Simulation summary

compound & space group & functional & result \\
\hline
Ba$_{3}$Se$_{2}$Te & P$\bar{3}$m1, trigonal & LDA & Θ$_{D}$ (elastic) 205.0 K \\
HfPtS$_{4}$ & P$\bar{3}$m1, trigonal & DD-RSH-CAM & calculated energy gap 1.34 eV \\
AlWO$_{4}$ & Cmmm, orthorhombic & PBEsol & bulk modulus B 254 GPa \\
TiMoCN & R$\bar{3}$m, rhombohedral & r²SCAN+SOC & electronic DOS in a window of about ±0.2 eV centered on the Fermi energy 0.482 states/eV per atom \\